crystal; symmetry; system; functional; result
Fe2NiB; Pnma; sheared by +1.5% between the [001] and [100] axes; PET-OMat-S (machine-learned potential); "E(ε) − E(0) 0.663 meV atom⁻¹; shearing stress 1.451 GPa"
Ta4Mo3; C2/m; biaxial ε_∥ = +1%, (001) plane; EAM (force field); "E(ε) − E(0) 3.313 meV atom⁻¹; mean in-plane stress (negative in compression) 3.121 GPa"